Simulation summary

* monoclinic hafnium(IV) oxide, nearest-neighbor In_Hf–S_O pair, charge state +3, 4-fold coordinated O site, C1 symmetry: HSE06 at r²SCAN's lattice interatomic distance d_S–O from the defect S, averaged over 2 adjacent O atoms 1.593 Å